Calculated properties

[r2SCAN meta-GGA] Sc2TiO5 (Cmcm), (001) surface, 10.0 Å film: calculated bandgap = 3.9 eV
[HSE06+D3(BJ)] In2S3 (Pbam), Se_S (site 2 of 3), substitution level 1/24 (remark: doubtful: it includes the strain energy of another functional's geometry): ΔE_sub = 0.3 eV
[rVV10] PbCdSn2S4 (Pm): cell volume per atom = 25 Å³/atom
[mBEEF] LiYMo3O8 (P3m1), neutral V_Mo, supercell size: 26 atoms, reference: pure elements (remark: doubtful: it includes the strain energy of another functional's geometry): formation energy E_f = 3.8 eV
[r2SCAN meta-GGA] InBr2 (Pnna): cell volume per atom = 36 Å³/atom
[GW (G0W0@r2SCAN)] Mg2SiO4 (Cmc2_1): calculated largest E_g near the Fermi energy = 7.680 eV, calculated occupied-unoccupied gap = 7.680 eV [expt.: Mg2SiO4 (forsterite, Pnma): band gap = 8.7 eV (300 K, normal-incidence specular reflectance)]
[r2SCAN meta-GGA] defect chalcopyrite CdAl2S4, Ge_Al (site 2 of 2), substitution level 1/10: a-axis lattice constant = 5.614 Å, length of lattice vector c = 10.20 Å, average distance from the impurity site to the 4 nearest atoms = 2.405 Å, ΔV_atom/V_atom = 1.103 %
[r2SCAN+SOC] Nb2VCN2 (P3m1): density of states within about 0.4 eV of the Fermi energy = 0.416 states/eV per atom
[r2SCAN+rVV10] TaSi2 (P3_212), K_Ta, substitution level 1/9: ΔE_sub = 6.9 eV
[HSE06 hybrid DFT] Ga5Al2As7 (Imm2), Zn_Ga (site 3 of 3), substitution level 1/10 (remark: doubtful: it includes the strain energy of another functional's geometry): ΔE_sub = 1.2 eV
[PET-OMat-S (machine-learned potential)] Ti3VO8 (Immm): cell volume per atom = 11 Å³/atom
[DFT (PBEsol)] Ti3NbAl2C2 (P3m1), Zr_Nb, substitution level 1/4: density of states within about 0.4 eV of the Fermi energy = 0.399 states/eV per atom
[r2SCAN+rVV10] Sn3Se4 (R-3m), two-dimensional (2D) nanosheet, 2-layer (remark: doubtful): density of states within about 0.2 eV of the Fermi energy = 0.413 states/eV per atom
[TASK] BaGaAlTe4, slab model of the (100) surface, approximately 8 Å thick, indexed in the unit cell of the ordered structure: calculated bandgap = 2.6 eV
[DFT (PBEsol)] Mg2ScSbO6 (R3), neutral V_Mg (site 2 of 2), 40 atoms per supercell: total spin moment m_s of the cell = 2 μ_B, largest local spin magnetic moment μ_spin = 0.240 μ_B
[HSE06 hybrid DFT] Al3NPAs (P1), O substituting for N (site 2 of 2), 1 in 4: calculated largest E_g near the Fermi energy = 0.573 eV, calculated occupied-unoccupied gap = 0.000 eV